First-principles data

r2SCAN predicts that S segregated at the Σ7 (321)[-111] symmetric tilt grain boundary in fcc Rh (solute concentration at the boundary of 1 atom/0.81 nm²) (remark: this method missed its lab check) has a segregation energy from a substitutional site in bulk Rh (negative if bound) (most stable site) of -1.55 eV.

r2SCAN predicts that Cu at the coincidence interface of Rh(111) with Ti-terminated TiN(111) (substituting on the most open Rh site, one solute atom per 1.00 nm², matched at 16:13 surface cells, rotated by 13.9°, TiN strained by -0.4% and -0.4%) (remark: not checked against measurements; an idealized interface, with no sites tried inside the TiN) has a segregation energy from a substitutional site in bulk Rh (negative if bound) of 0.13 eV.